First-principles data

Calculations on TeO3 (R-3c) (-0.8% uniaxial strain along [0001]) with LDA yield a calculated E_g (direct) of 1.557 eV.